DFT results

Within DFT-r2SCAN, Ga6P2As3Sb in P3m1 is found to have a ΔHf of -0.39 eV atom⁻¹.
In4PAsSb2 in P-4m2 was studied in DFT-PBEsol (remark: without LO-TO splitting), where its ω_max(Γ) equals 278 cm-1.
SrCaAg2 in P4/mmm was studied in MS-B86bl, where its mean atomic volume equals 28.5 Å^3/atom.
Ba2MgCdZn2Se6 in C2/m was studied in SOGGA, where its calculated minimum vertical band gap equals 1.821 eV.
HfPt2Au in I4/mmm (ε_biax = -0.5% in the (001) plane) was studied in DFT-r2SCAN, where its lowest optical phonon frequency at Γ (imaginary shown as negative) equals 108.2 cm-1.
SiO2 in P21/c (+1.5% biaxial strain in the (100) plane) was studied in DFT-r2SCAN, where its ε(0) equals 3.8. As measured, unstrained SiO2 (phase not stated) has a static permittivity of 3.9.
Within MS0, NbMoSi4 in C2/m (at 1.5 GPa) is found to have a near-Fermi-level density of states (DOS, window half-width ≈ 0.2 eV) of 0.269 states/eV per atom.
Within DFT-PBEsol, TaVIr6Al4 in I4/mmm is found to have a near-Fermi-level density of states (DOS, window half-width ≈ 0.4 eV) of 0.373 states/eV per atom, an arithmetic mean of the Voigt and Reuss shear moduli of 142.6 GPa, a polycrystalline Young's modulus (Hill) of 362.5 GPa, an ω_max(Γ) of the simulation cell of 400.1 cm-1, an alloy formation enthalpy from the P4/mmm parent compounds TaIr3Al2 and VIr3Al2 of -2.628 meV atom⁻¹ and a Poisson's ratio (Voigt–Reuss–Hill average) of 0.272.
Within DFT-PBEsol, ScPtSn in F-43m is found to have a ΔHf of -1.03 eV atom⁻¹.
Within DFT-r2SCAN, HfS in I41md (-3% biaxial strain in the (001) plane) is found to have a mean atomic volume of 16.5 Å^3/atom.
Zr4SnGe in Imma was studied in optPBE-vdW, where its near-Fermi-level density of states (DOS, window half-width ≈ 0.4 eV) equals 0.802 states/eV per atom and its alloy formation enthalpy from the P4/nmm parent compounds Zr2Ge and Zr2Sn equals 25.51 meV atom⁻¹.
NaLi2InP2 in P-3m1 was studied in DFT-HSE06, where its calculated band-gap energy equals 1.06 eV.